Simulation summary

r2SCAN+rVV10 predicts that cubic In$_{3}$CdSbTe$_{4}$ in Pa-3 has a bulk elastic modulus of 26 GPa.
r2SCAN meta-GGA gives Ti4As3 in I-43d a cell volume per atom of 16.1 Å³ per atom.
r2SCAN meta-GGA gives orthorhombic Al$_{2}$SiSe(100) surface in Pna2$_{1}$ a surface energy per unit area of 0.71 J/m^2.
r2SCAN+rVV10 predicts that tetragonal SnIn$_{2}$CdN$_{4}$ in I-42m has a total magnetic moment per atom of 0.00 μB/atom.